TiSi (Pnma), N migration by the interstitial mechanism, at the highest saddle for diffusion along [010], N next to 1 Si and 2 Ti | r2SCAN meta-GGA | Bader charge of N -1.89 e | Bader volume of N 11.8 Å³
O-precovered Ru(0001) (0.25 ML, hcp sites, 2×2), N atom (bonded to 2 C and Ta; one of 5 alike) of intact adsorbed Ta(NMe2)5, coverage 0.99 per nm² | r2SCAN on r2SCAN+rVV10 geometries | Bader charge of N (ground state) -1.29 e | range of the initial-state N 1s shifts over the like atoms (highest less lowest) 0.55 eV
clean (010)-oriented NiSi surface (Pnma convention, b shorter than a and c), N atom (bonded to H, C and N, and to Ni of the surface) of intact adsorbed benzotriazole, coverage 0.89 per nm² | r2SCAN on r2SCAN+rVV10 geometries (remark: the thin slab distorts; the surface is metastable, as it has a lower form) | Bader charge of N (ground state) -0.85 e | Bader charge of N (with the core hole, counting its charge) -0.97 e | adsorbate's gain of Bader electrons with the core hole (which overstates the charge transfer) 0.61
α-quartz SiO2(0001) with 9.7 geminal silanols per nm², N atom (in NH; bonded to H, and to O and Si of the surface) of reacted NH (turned into H2NO (with OH from the slab, on Si)), coverage 0.70 per nm² | r2SCAN on r2SCAN+rVV10 geometries (remark: other products may be lower) | Bader charge of N (ground state) -1.03 e | Bader charge of N (with the core hole, counting its charge) -0.90 e | adsorbate's gain of Bader electrons with the core hole (which overstates the charge transfer) 0.59
amorphous Al2O3 with 7.2 OH per nm², N atom (bonded to H and 2 C, and to Al of the surface) of intact adsorbed HNEtMe, coverage 0.90 per nm² | r2SCAN on r2SCAN+rVV10 geometries (remark: one small patch, and a learned potential made the glass; the surface is metastable, as it has a lower form) | Bader charge of N (ground state) -1.27 e | Bader charge of N (with the core hole, counting its charge) -1.22 e | adsorbate's gain of Bader electrons with the core hole (which overstates the charge transfer) 0.11
dimerized (100) surface of Si0.5Ge0.5 with (2×1) periodicity and one hydrogen atom adsorbed on each dimer atom, N atom (in N2, which has no bond to the surface; bonded to N; one of 2 alike) of reacted N2O (split into N2 (with no bond to the surface) and O (on Si)), coverage 0.82 per nm² | r2SCAN on r2SCAN+rVV10 geometries (remark: one random arrangement of the alloy; other products may be lower; less sure, as electrons probably drifted into a level that the hole pulls down; a charge-transfer final state, so the main line may lie higher) | Bader charge of N (with the core hole, counting its charge) -0.58 e | adsorbate's gain of Bader electrons with the core hole (which overstates the charge transfer) 0.66
adsorbate-free Mo (110) facet, N atom (in C6H18N3Ti; bonded to 2 C and Ti, and to Mo of the surface; one of 2 alike) of the adsorbed product of the step Ti(NMe2)4 → Ti(NMe2)3* + NMe2*, coverage 0.89 per nm² | r2SCAN on r2SCAN+rVV10 geometries (remark: the product may have lower forms) | Bader charge of N (ground state) -1.28 e | Bader charge of N (with the core hole, counting its charge) -1.21 e | adsorbate's gain of Bader electrons with the core hole (which overstates the charge transfer) 0.67
beta-Si3N4, Si antisite on the N site (SiN), charge -1, on the N site with 3 Si at 1.73 to 1.74 Å, atom: N with 3 Si at 1.69 to 1.77 Å, 2.8 Å from the defect | r2SCAN meta-GGA | Bader charge of N (ground state) -2.31 e | change in the Bader charge of N (from the perfect crystal) 0.00 e
gaseous 2-dimethylaminoethanol (Hdmae), N atom (bonded to 3 C), isolated molecule | r2SCAN on r2SCAN+rVV10 geometries | Bader charge of N (ground state) -1.14 e | Bader charge of N (with the core hole, counting its charge) -1.14 e
wurtzite AlN, Ge incorporated on the N sublattice (GeN), charge -1, atom: N with 4 Al at 1.85 to 1.90 Å, 3.2 Å from the defect | r2SCAN meta-GGA | Bader charge of N (ground state) -2.42 e | change in the Bader charge of N (from the perfect crystal) -0.01 e
wurtzite GaN (P63mc), O on N's site next to a vacancy of N, charge 0 | r2SCAN meta-GGA | Bader charge of N (mean over 2 atoms 3.5 Å from the defect's centre) -1.59 e | Bader charge of N (one atom 3.9 Å from the defect's centre) -1.59 e | Bader charge of N (mean over 2 atoms 4.1 Å from the defect's centre) -1.61 e | Bader charge of N (one atom 4.4 Å from the defect's centre) -1.61 e | Bader charge of N (mean over 2 atoms 4.5 Å from the defect's centre) -1.62 e | Bader charge of N (mean over 2 atoms 4.8 Å from the defect's centre) -1.61 e
pristine TiN (100) facet, N atom (in C2H6N; bonded to 2 C, and to Ti of the surface) of the adsorbed product of the step Hf(NMe2)4 → Hf(NMe2)3* + NMe2*, coverage 0.86 per nm² | r2SCAN on r2SCAN+rVV10 geometries (remark: the program warned about the relaxation's electronic state; the product may have lower forms; the hole is probably overscreened in this small cell) | Bader charge of N (with the core hole, counting its charge) -1.19 e | adsorbate's gain of Bader electrons with the core hole (which overstates the charge transfer) 0.57
sinoite (Si2N2O), O-F pair (ON–FO), charge -2 | r2SCAN meta-GGA | Bader charge of N (one atom 3.6 Å from the defect's centre) -2.33 e
bare C54-phase TiSi2(001), N atom (in C8H21N2Si; bonded to H, C and Si, and to Ti of the surface; one of 2 alike) of reacted SiH2(NHtBu)2 (split into C8H21N2Si (on Si and Ti) and H (on Si)), coverage 0.64 per nm² | r2SCAN on r2SCAN+rVV10 geometries (remark: the thin slab distorts; the surface is metastable, as it has a lower form; other products may be lower) | Bader charge of N (ground state) -1.56 e | Bader charge of N (with the core hole, counting its charge) -1.41 e | adsorbate's gain of Bader electrons with the core hole (which overstates the charge transfer) 0.73
an extra N atom in amorphous Ta36Si14N50, in one cell, at the highest saddle of the easiest endless path, with nearby atoms Ta 1.89, Ta 1.99, Ta 2.23 Å away | r2SCAN meta-GGA (remark: a learned potential made the glass) | Bader charge of N -1.43 e | rough partial volume of N 3.8 Å³ | largest displacement of a host atom (one of N) 1.47 Å
adsorbate-free Rh (111) facet, N atom (bonded to 2 C and Sn, and to Rh of the surface; one of 2 alike) of intact adsorbed Sn(NMe2)4, coverage 1.01 per nm² | r2SCAN on r2SCAN+rVV10 geometries (remark: partly dissociated, with a bond stretched by over 18%; at best metastable, as a reacted form is lower) | Bader charge of N (ground state) -1.12 e | Bader charge of N (with the core hole, counting its charge) -1.15 e | adsorbate's gain of Bader electrons with the core hole (which overstates the charge transfer) 0.77